Calculated properties

When a surface O atom (bonded to H, and to C of the adsorbate; donating an H bond to O; 1.0 Å above the adsorbate-free surface's top heavy atom) beside reacted HCHO (turned into CH3O2 (with OH from the slab, on Si)) on α-SiO2(0001) (quartz) with 9.7 geminal Si–OH groups per nm² (areal coverage of 0.70 per square nanometer) is calculated with r2SCAN+rVV10 (remark: other products may be lower), the O–H bond length is 0.98 Å, the r(O_surf–C_ads) is 1.38 Å and the H···O distance as donor D in D–H···O is 1.81 Å.

We ran r2SCAN+rVV10 on a Cl atom (bonded to Cl, and to O of the surface) of intact adsorbed Cl2 on clean amorphous InGaZnO4 surface (areal coverage of 0.86 per square nanometer) (remark: one small patch, and a learned potential made the glass; partly dissociated, with a bond stretched by over 18%; at best metastable, as a reacted form is lower) and found that its bond length d(Cl-Cl) is 2.37 Å, its adsorbate–surface Cl–O bond length is 1.96 Å and its height above the topmost non-hydrogen atom of the adsorbate-free surface is 0.4 Å.